First-principles data

DFT (r2SCAN) predicts that Zr6CoCu [I4/mmm] has an EFG V_zz (Co) of -2.88 ×10²¹ V/m², an EFG asymmetry (Co) of 0.00, a size of the Co NMR quadrupolar coupling C_Q of 29.3 MHz, a max. NQR freq. (Co) of 6.27 MHz, an EFG V_zz (Cu) of -1.77 ×10²¹ V/m² and an EFG asymmetry (Cu) of 0.00.
r2SCAN+rVV10 gives Lu6CoBr10 [P-1] an avg. Bader vol. (Lu) of 15.5 Å³, an avg. Bader vol. (Co) of 28.1 Å³ and an avg. Bader vol. (Br) of 36.1 Å³.
DFT (r2SCAN) predicts that SrIr3Cu2 [P6/mmm] has a resistivity–mean free path product along the worst axis of 38.5 ×10⁻¹⁶ Ω m².
r2SCAN+rVV10 gives Br₆CaSn₂ [C2/m] a G of 10.2 GPa, a modulus of elasticity in tension of 26.1 GPa, a negative ratio of transverse to axial strain of 0.28, a crystal density of 4.52 g cm⁻³, a bulk modulus (K) of 18.8 GPa and a universal anisotropy index (5G_V/G_R + K_V/K_R − 6) of 1.8.
DFT (r2SCAN) gives Ho2FeGa8 [P4/mmm] (remark: metallic, and in good metals electrons carry most of the heat) a ratio of bulk modulus to shear modulus of 1.53, a compressional wave velocity of 4.34 km/s, a v_t of 2.57 km/s, a Debye sound velocity v_D of 2.84 km/s, a θ_D of 325 K and a κ_L,min of 0.78 W/mK.
DFT (r2SCAN) predicts that Ba3PtAg2 [P2/m] has a volume-specific absorption cross-section σ_abs/V of a small sphere in H₂O (400–700 nm) of 27 μm²/μm³ and a volume-specific absorption cross-section σ_abs/V of a small sphere in H₂O (700–1350 nm) of 11 μm²/μm³.
DFT (r2SCAN) predicts that GeLa₂Ni₂ [Immm] has a perceptual lightness L* of 78, an a* value of -1, a b* coordinate in CIELAB colour space of -1 and a C* (CIELAB color) of 1.
DFT (r2SCAN) predicts that B₂CoIrN₂Y₂ [P4̄m2] has a size of the N NMR quadrupolar coupling C_Q of 0.156 MHz and a max. NQR freq. (N) of 0.135 MHz.